Simulation summary

BrCs4F2 [R-3m, #166] | r²SCAN+rVV10 | volumetric mass density: 3.85 g/cm^3 | E_hull (compound itself excluded from the hull): 72 meV atom⁻¹ | atomisation energy per atom: 3.09 eV per atom | DOS at E_F: 0.16 per eV per atom
CuPa2Si3 [P-6m2, #187] | r²SCAN | volumetric mass density: 9.19 g/cm^3 | atomisation energy per atom: 5.64 eV per atom | DOS at E_F: 0.91 per eV per atom
TiNbRu2 [Fm-3m] | r²SCAN | volumetric mass density: 9.42 g/cm^3 | E_hull (compound itself excluded from the hull): 43 meV atom⁻¹ | atomisation energy per atom: 6.46 eV per atom | DOS at E_F: 0.84 per eV per atom
ILuO3Ti [C2/m, #12] | optB86b-vdW | volumetric mass density: 5.93 g/cm^3 | E_hull (compound itself excluded from the hull): 19 meV atom⁻¹
BrLi3S3Ti [Pmm2, #25] | r²SCAN+rVV10 | volumetric mass density: 2.95 g/cm^3 | E_hull (compound itself excluded from the hull): 36 meV atom⁻¹ | atomisation energy per atom: 4.13 eV per atom
CdPdYb [P-62m, #189] | r²SCAN | volumetric mass density: 10.05 g/cm^3 | E_hull (compound itself excluded from the hull): -31 meV atom⁻¹ | atomisation energy per atom: 3.09 eV per atom | DOS at E_F: 0.63 per eV per atom
CaMgAg2 [Fm-3m] | r²SCAN | volumetric mass density: 5.37 g/cm^3 | E_hull (compound itself excluded from the hull): 34 meV atom⁻¹ | atomisation energy per atom: 2.61 eV per atom | DOS at E_F: 0.46 per eV per atom
Zn2SiO4 (zinc silicate) [I-42d, #122] | r²SCAN | volumetric mass density: 4.67 g/cm^3 | E_hull (compound itself excluded from the hull): 15 meV atom⁻¹ | atomisation energy per atom: 4.96 eV per atom; vs experimental value: Zn2SiO4 (willemite, R-3): density = 4 g/cm³ (specific gravity of mineral)
Ca3HgGe [P4/nmm] | r²SCAN | volumetric mass density: 4.50 g/cm^3 | E_hull (compound itself excluded from the hull): 69 meV atom⁻¹ | atomisation energy per atom: 2.73 eV per atom | DOS at E_F: 0.52 per eV per atom
HgCd(SCN)4 [I-4] | r²SCAN | volumetric mass density: 3.16 g/cm^3 | E_hull (compound itself excluded from the hull): 306 meV atom⁻¹ | atomisation energy per atom: 4.35 eV per atom; vs experimental value: density = 3.25 g/cm³ (calculated from X-ray cell)
N2NaSb [R-3m, #166] | r²SCAN | volumetric mass density: 5.71 g/cm^3
Tl2ThCl6 [R-3] | r²SCAN+rVV10 | volumetric mass density: 5.11 g/cm^3 | E_hull (compound itself excluded from the hull): 67 meV atom⁻¹ | atomisation energy per atom: 4.06 eV per atom